First-principles data

formula  theory  remark  log10 of the site-normalized forward rate constant in s⁻¹ at unit coverages, 200 °C  log10 of the site-normalized forward rate constant in s⁻¹ at unit coverages, 300 °C  log10 of the site-normalized forward rate constant in s⁻¹ at unit coverages, 400 °C  log₁₀(k_−1/s⁻¹), reverse step, per site with θ = 1 for each reacting adsorbate, T = 300 °C
elementary step CH3C(C)C(C)CH2* + O* → CH2C(C)C(C)CH2* + OH* on Ru(10-15)  harmonic transition-state theory on r2SCAN+rVV10//rev-vdW-DF2  the same calculation in rev-vdW-DF2 missed its lab check on barriers  -1.1  1.3  3.0  2.7